Calculated properties

- Ni8RhSe8 (Fm-3m): r2SCAN with spin–orbit coupling spin-only magnetisation 0.11 T